First-principles data

Q: What does optB88-vdW//rev-vdW-DF2 give for CCHCHCHCC/Ru(10-15) (remark: the same calculation in rev-vdW-DF2 missed its lab check)?
A: The formation energy (against CH4(g) and H2(g)) is 5.07 eV.